Calculated properties

Compound; Space group; Method; Stiffness matrix element C33 [GPa]; Stiffness matrix element C44 [GPa]; Stiffness matrix element C66 [GPa]; observed
Be3Al2Si6O18 beryl; -; revTPSS; 274; 61.0; 83.7; C33 = 257 GPa (beryl), C44 = 66.1 GPa (hexagonal, single crystal, 298 K), C66 = 91 GPa (beryl, single crystal, adiabatic)
BaZnF4; Cmc2_1; vdW-DF2; 70.9; 17.2; 26.0; -
cubic UO2; -; HSEsol; 411; 76.7; 76.7; C44 = 64.1 GPa (cubic, single crystal, 298 K)
SrIn2As2; P6_3/mmc; vdW-DF3-opt2; 84.9; 27.5; 31.1; -